Computed values

According to r²SCAN, CaPd6Ga4 in P-6m2 has a Pd–Ga nearest-neighbor distance of 2.52 angstrom and a Ca–Pd nearest-neighbor distance of 3.18 angstrom. At the HSE06 level, tetragonal InLa5Se8 in I-4 shows a computed band-gap energy of 1.26 eV.